Calculated properties

formula, case, method, remark, activation barrier from the separately adsorbed reactants [eV]
reaction Ru(CH2CHCHCH2)(PhEt)* + O* → Ru(cyclo[C(CH2CH2)CHCHCHCHCH])(CH2CHCHCH2)* + OH* on Ru(10-15), PhEt: ethylbenzene, rev-vdW-DF2, "this method missed its lab check; only an estimate, as no saddle converged; further bonds break past the saddle", 1.82
fluorine-assisted abstraction H2O* + F* → HF* + OH* on Mo(110) precovered with 10.7 F per nm², 1.12 nm² cell, rev-vdW-DF2, "this method missed its lab check on clean surfaces' barriers; the layer rearranges into a higher form than its reference, and a lower one may exist; the layer has a lower arrangement that the search missed", 0.75
reaction Rh(EtCp)(chd)* + O* → Rh(chd)* + cyclo[C(CH2CH3)(O)CHCHCHCH]* on Rh(211), "chd: 1,3-cyclohexadiene", RPBE//rev-vdW-DF2, "a much lower path may exist; only an estimate, as no saddle converged", 2.10